HSE06 on r²SCAN geometries gives an O atom (bonded to 1 In, 1 Ga and 1 Zn; 3.20 Å from the defect) at interstitial H (charge -1; as H on metal; nearest metals In at 1.7 Å, Zn at 2.5 Å, Ga at 2.7 Å, Ga at 2.7 Å and Ga at 3.6 Å) in a-InGaZnO₄ (cooling rate 3 K/ps) (remark: such values missed their lab check; a learned potential made the glass; usually not the lowest form at this charge; includes a lasting rearrangement of the glass) a quadrupole coupling C_Q of ¹⁷O of 3.39 MHz.
HSE06 on r²SCAN geometries gives an In atom (bonded to 5 O; to 6 O without the defect; 3.48 Å from the defect) at interstitial H (charge -1; as H on metal; nearest metals In at 1.8 Å, Zn at 1.9 Å, In at 2.3 Å, Ga at 2.5 Å and Zn at 3.4 Å) in amorphous multicomponent oxide with In, Ga and Zn cations in a mole ratio of 5:1:3 (remark: such values missed their lab check, which had only other elements; a learned potential made the glass; usually not the lowest form at this charge) a quadrupole coupling C_Q of ¹¹⁵In of 166 MHz.
CCSD(T)//ωB97X-D3(BJ) gives the gas-phase dissociative ionization e⁻ + dmp → (CH3)2NCH2CH2CH⁺ (rearranged) + H + 2 e⁻ (parent molecule: 3-dimethylaminopropyl radical) (remark: not checked against measurements) a thermochemical threshold energy at 0 K of 9.12 eV.
ωB97X-D3(BJ) predicts that gaseous triplet Cu(SiH2Cl)ClI (remark: a species has a lower, rearranged form; a species is a high-lying triplet, not what would really form) has a dipole moment of 4.14 D.
optB88-vdW//r²SCAN+rVV10 predicts that PCl3 adsorbed on Si(100)-(2×1):Cl with one Cl per dimer atom (1.18 nm² supercell) (remark: not checked against measurements) has a molecular adsorption energy (negative if bound) of -0.39 eV.
RPBE//rev-vdW-DF2 predicts that Ti(CH₂) on Al-terminated γ-TiAl(110) (remark: the same calculation in rev-vdW-DF2 missed its lab check) has a formation energy (against Ti(s), CH4(g) and H2(g)) of 1.10 eV.
r2SCAN meta-GGA predicts that an O atom (bonded to 2 In and 1 Ga; 3.59 Å from the defect) at an O vacancy (charge 0; the missing O was bonded to 2 In and 1 Ga; nearest metals Ga at 1.6 Å, In at 1.7 Å, In at 2.2 Å, Zn at 2.7 Å and Ga at 2.7 Å) in amorphous In-Ga-Zn oxide (In:Ga:Zn = 1:3:2) (remark: not checked against measurements; a learned potential made the glass; with the core hole its sign may differ) has an initial-state O 1s binding-energy shift (relative to its element's mean in the defect-free film) of 0.18 eV and an initial-state O 1s binding-energy shift (relative to the same atom without the defect) of -0.01 eV.
optB88-vdW//rev-vdW-DF2 predicts that the reaction Sc(N(CH3)2)3* → Sc(CH3NCH2)(N(CH3)2)2* + H* on Al/Sc-terminated Al3Sc(111) (remark: the same calculation in rev-vdW-DF2 missed its lab check) has an activation barrier from the adsorbed reactant of 0.81 eV and an energy of the transition state relative to the gas-phase reactant of -2.12 eV.